Calculated properties

Within r²SCAN+D3(BJ)-ATM, Pd at the Cd position (Pd_Cd) in cubic CdO (cadmium oxide) (space group Fm-3m) (1 in 16) (remark: doubtful: the average over energy may be far from the value at the Fermi level itself, and can even change the other way) is found to have a mean density of states in a window of roughly ±0.4 eV centred on E_F of 0.181 states/eV per atom.